Calculated properties

## Na<sub>2</sub>PbSe<sub>2</sub>O<sub>8</sub> in #166
LDA results
E<sub>f</sub>: -1.23 eV atom⁻¹

## SrLa2S2H4 in I4/mmm
PBEsol results
bulk modulus: 67 GPa